DFT results

Task: estimate the PBEsol+DMFT result for a sheet of NbFeSe2 (P21/c) (1 layer).
Answer: maximum dynamically screened moment of a d shell in the paramagnetic state 1.667 μ_B and largest instantaneous d-shell magnetic moment 2.292 μ_B

Task: estimate the PBEsol+DMFT result for Sb at the Si position (Sb_Si) in Fe5Ga2Si (I4/mmm, No. 139) (1/4 substitution).
Answer: maximum dynamically screened moment of a d shell in the paramagnetic state 2.240 μ_B and largest instantaneous d-shell magnetic moment 2.534 μ_B

Task: estimate the PBEsol+DMFT result for As at the Co position (As_Co) in CsCl-type cobalt aluminide (1/16 substitution).
Answer: maximum dynamically screened moment of a d shell in the paramagnetic state 0.214 μ_B and largest instantaneous d-shell magnetic moment 1.339 μ_B

Task: estimate the PBEsol+DMFT result for Cr4AuGeC2 (P-6m2, No. 187).
Answer: maximum dynamically screened moment of a d shell in the paramagnetic state 0.474 μ_B, largest instantaneous d-shell magnetic moment 2.005 μ_B and effective mass enhancement 1.374

Q: What does PBEsol+DMFT give for CuAl2-type diiron boride?
A: The maximum dynamically screened moment of a d shell in the paramagnetic state is 1.091 μ_B and the largest instantaneous d-shell magnetic moment is 2.036 μ_B.

Q: What does PBEsol+DMFT give for a (110)-oriented surface of Hf3Mn2Pd (P4/mmm, No. 123) (d_slab = 4.5 Å)?
A: The maximum dynamically screened moment of a d shell in the paramagnetic state is 1.956 μ_B, the largest instantaneous d-shell magnetic moment is 2.686 μ_B and the effective mass enhancement is 2.829.

Q: What does PBEsol+DMFT give for a (100)-oriented surface of SrRhGa (P4/nmm, No. 129) (d_slab = 8.7 Å)?
A: The maximum dynamically screened moment of a d shell in the paramagnetic state is 0.039 μ_B, the largest instantaneous d-shell magnetic moment is 1.116 μ_B and the effective mass enhancement is 1.042.

Q: What does PBEsol+DMFT give for the (10-10) surface of CoAl5 (P-3m1) (7.3 Å film)?
A: The maximum dynamically screened moment of a d shell in the paramagnetic state is 0.488 μ_B, the largest instantaneous d-shell magnetic moment is 1.428 μ_B and the effective mass enhancement is 1.474.